Computed values

crystal, symmetry, system, functional, result, experimental value
anatase TiO2, I41/amd, -, MACE-MPA-0+D3(BJ) (machine-learned potential), formation energy -3.22 eV atom⁻¹, "formation enthalpy = -939.7 kJ/mol, or -3.246 eV/atom (anatase, 298 K)"
PbHg2ZnTe4, "Pmm2, orthorhombic", biaxially strained by +0.5% in the (001) plane, GGA-PBE, "E(ε) − E(0) 0.163 meV atom⁻¹; average in-plane normal stress (+ tensile, − compressive) 0.126 GPa", -